First-principles data

According to LDA, the (11-20) surface of SrAuAs [P6_3/mmc, No. 194] (thickness t = 4.5 Å) has an ionization potential of 3.77 eV. According to r2SCAN+D3(BJ), a freestanding sheet of GaAlSe3 [Cmc2_1, No. 36] (1-layer) has an ionization potential of 6.43 eV. According to r2SCAN, the (001) surface of NiTi2O5 [Cmcm, No. 63] (thickness t = 9.8 Å) has an ionization potential of 5.12 eV. At the HISS level, the (11-20) surface of MgBeZn2Te4 [P3m1] (4.2 Å film) shows an ionization potential of 6.61 eV. According to r2SCAN, the v_{S}^0 defect (site 1 of 2) in a sheet of HfTiSnS6 (36-atom supercell) has an ionization potential of 6.29 eV. At the HSE06 level, the (101) surface of Tl2MnCl2Br4 [I4/mmm, No. 139] (thickness t = 11.4 Å) shows an ionization potential of 7.28 eV. According to PBEsol, the (010) surface of Na2HOBr [P2_1/m, No. 11] (thickness t = 3.7 Å) (remark: doubtful: this method may have relaxed the cell to another structure than the given one) has an ionization potential of 5.77 eV. According to HLE16, the (110) surface of ordered AlP0.5As0.5 [I-42d, No. 122] (thickness t = 5.9 Å) has an ionization potential of 6.67 eV.